Calculated properties

Within HSE06+BSE, C [Fd-3m] (+2.4% biaxial strain in the (110) plane) is found to have a refractive index at 589 nm including excitonic effects of 2.544. Measurements on unstrained C (diamond, Fd-3m) find a refractive index of 2.417 (visible light).
Within G0W0+BSE, SnFCl [P4/nmm] is found to have a refractive index at 589 nm including excitonic effects of 2.375.